Calculated properties

ScMoB2 (space group Amm2) | r²SCAN | bulk modulus K 205 GPa
intermetallic Mn3Co4Ga (space group I4/mmm, tetragonal) | r²SCAN | density 8.54 g/cm3 | decomposition energy ΔEd (compound minus competing phases) 46 meV per atom | cohesive energy 4.09 eV/atom | DOS at EF 0.62 per eV per atom
W2B3 (tungsten boride) (space group Imm2, orthorhombic), (112) facet | r²SCAN | surface energy σ 2.44 J/m²
ScMoO4 (scandium molybdenum oxide) (space group P2/c, monoclinic) | r²SCAN+U | bulk modulus K 119 GPa
Cd4Ag8Si4Te7Se8S (space group P1, triclinic) | DD-r²SCANH with spin-orbit coupling | computed bandgap 1.34 eV
Pd9Si2 (space group Pnma) | r²SCAN | rigidity modulus 40 GPa | Young's modulus (Y) 112 GPa
lanthanum rhodate (space group Pnma, orthorhombic) | r²SCAN | density 7.68 g/cm3 | decomposition energy ΔEd (compound minus competing phases) -70 meV per atom | cohesive energy 5.97 eV/atom [experimental value: density = 7.866 g/cm³ (perovskite, from unit-cell volume)]
Co5Si2B (space group I4/mcm, tetragonal), dilute solid solution of lithium | r²SCAN | Li solution energy E_sol -0.19 eV | E_sol(Li) at the solubility limit 0.24 eV | volume change per Li solute atom -2.6 Å³